With r²SCAN, we obtain for an O atom (bonded to 2 Ga and 1 Zn; 3.36 Å from the defect) at interstitial H (charge -1; as H on metal; nearest metals Zn at 1.6 Å, Ga at 2.6 Å, Zn at 2.6 Å, Zn at 3.0 Å and Ga at 3.1 Å) in amorphous gallium zinc oxide with an atomic Ga:Zn ratio of 1:1 (remark: such values missed their lab check; a learned potential made the glass; usually not the lowest form at this charge) a ¹⁷O quadrupole coupling constant (C_Q) of 6.19 MHz and an EFG tensor asymmetry of 0.51.
With HSE06 on r²SCAN geometries, we obtain for an O atom (bonded to 2 In and 2 Ga at 2.06 to 2.42 Å) in a-InGaZnO₄ (no defects, quench #1) (remark: such values missed their lab check; a learned potential made the glass) a ¹⁷O quadrupole coupling constant (C_Q) of 3.70 MHz.
With r²SCAN with semicore states, we obtain for an O atom (bonded to 2 In and 1 Ga at 1.85 to 2.16 Å) in amorphous In-Ga oxide (In:Ga = 1:1) (defect-free, quenched sample 4) (remark: such values missed their lab check; a learned potential made the glass) a ¹⁷O quadrupole coupling constant (C_Q) of 5.13 MHz.
With LAK on r²SCAN geometries, we obtain for an O atom (bonded to 3 In and 1 Zn at 1.97 to 2.16 Å) in amorphous multicomponent oxide with In, Ga and Zn cations in a mole ratio of 4:1:1 (no defects, quench #3) (remark: such values missed their lab check; a learned potential made the glass) a ¹⁷O quadrupole coupling constant (C_Q) of 1.97 MHz.